CH3C(CH2)C(CH3)CH3_ads on ruthenium (10-15) was studied in r2SCAN+rVV10//rev-vdW-DF2 (remark: the same calculation in rev-vdW-DF2 missed its lab check), where its formation energy (against CH4(g) and H2(g)) equals 2.81 eV.
Within HSE06 (relaxed in HSE06), O interstitial in low-density amorphous InGaZnO4 (4.75 g/cm³) (at a site where it rests at charge 0 as a peroxide ion, with O bonded to Ga at 1.84 Å, and O bonded to Zn at 1.90 Å, In at 2.18 Å, Fermi level at the conduction band minimum, against ½O2) (remark: a learned potential made the glass; not checked against measurements, and a related check on crystals missed; one site in one model) is found to have a formation energy (charge 0) of 0.71 eV, a formation energy (charge -1) of 0.14 eV and a formation energy (charge -2) of -1.21 eV.
F interstitial in amorphous In-Ga-O (In:Ga = 1:2) (fluoride site at q = -1, bond lengths F–Ga 1.94 Å and F–In 2.28 Å, EF at the CBM, referenced to ½F2) was studied in HSE06 (remark: a learned potential made the glass; not checked against measurements; one site in one model; includes a lasting rearrangement of the glass), where its formation energy (charge -1) equals -3.63 eV.
Within rev-vdW-DF2, Rh(CH3C(O)CHC(CH2)O)(acac) adsorbed on Rh(111) precovered with 2.5 I per nm² (1.57 nm² cell, acac: acetylacetonate) (remark: this method missed its lab check on clean surfaces) is found to have a formation energy (against Rh(s), CH4(g), H2O(g) and H2(g)) of 9.25 eV and a change in adsorption energy from the clean surface (positive if weaker) of 0.29 eV.
CH2CCCH2CHC_ads on iridium (211) was studied in RPBE//rev-vdW-DF2 (remark: the same calculation in rev-vdW-DF2 missed its lab check), where its formation energy (against CH4(g) and H2(g)) equals 6.83 eV.
CH3C(C)(CH3)NH2_ads on molybdenum (110) was studied in rev-vdW-DF2 (remark: this method missed its lab check), where its formation energy (against CH4(g), NH3(g) and H2(g)) equals 1.64 eV.
Within r2SCAN+rVV10//rev-vdW-DF2, CH2* on Al-terminated θ-CuAl2(001) precovered by CH3* at 8.2 nm⁻² (1.46 nm² of surface per periodic cell) (remark: the same calculation in rev-vdW-DF2 missed its lab check on clean surfaces; the surface itself rearranges; the layer rearranges into a higher form than its reference, and a lower one may exist) is found to have a formation energy (against CH4(g) and H2(g)) of 1.57 eV and a change in adsorption energy from the clean surface (positive if weaker) of 1.41 eV.